With r2SCAN+U, we obtain for Co<sub>5</sub>O<sub>8</sub> (C2/m) a formation energy per atom of -1.04 eV/atom.
Calculations on Fe<sub>3</sub>Na<sub>2</sub>O<sub>6</sub> (C2/m) with r2SCAN yield a maximum local moment m<sub>max</sub> of 3.82 μB and a magnetization of 0.00 T.
Calculations on CuGdKI<sub>5</sub> (C2/c) with r2SCAN+rVV10 yield a computed smallest direct gap of 1.60 eV.
With PBE, we obtain for Sn<sub>4</sub>SrCs<sub>2</sub> (P6<sub>3</sub>mc) a net magnetization of 0.00 μB/atom.
With r2SCAN+rVV10, we obtain for HgKCs<sub>3</sub>Se<sub>3</sub> (P-62c) a cell volume per atom of 39.8 Å^3/atom.
Calculations on dolomite-type SrSnB<sub>2</sub>O<sub>6</sub> (R-3) with r2SCAN+U yield a formation energy per atom of -2.71 eV/atom.
With r2SCAN, we obtain for IrTi<sub>2</sub>Sc<sub>2</sub>B<sub>5</sub> (Cmcm) a cell volume per atom of 11.1 Å^3/atom.
With PBE, we obtain for ReVF<sub>6</sub> (R-3) a net magnetization of 0.00 μB/atom.
With r2SCAN, we obtain for GaNiCoMg (P4/nmm) a crystallographic density D<sub>x</sub> of 7.16 g/cm3, an E<sub>coh</sub> per atom of 3.64 eV/atom and a D(E<sub>F</sub>) of 0.29 per eV per atom.
Calculations on In<sub>2</sub>MnKCl<sub>5</sub> (P4/mmm) with r2SCAN+rVV10 yield a maximum local moment m<sub>max</sub> of 4.30 μB, a magnetization of 0.00 T and a FM stabilisation energy against the most favourable competing order of -73 meV per magnetic atom.
With r2SCAN, we obtain for Mn<sub>3</sub>ScB<sub>2</sub> (P6/mmm) a computed band gap E<sub>g</sub> of 0.00 eV.
Calculations on NbFeTe<sub>3</sub> (P2<sub>1</sub>/m) with r2SCAN+rVV10 yield a crystallographic density D<sub>x</sub> of 6.59 g/cm3, an energy above the lowest-energy combination of other phases of 6 meV atom⁻¹ and an E<sub>coh</sub> per atom of 4.20 eV/atom.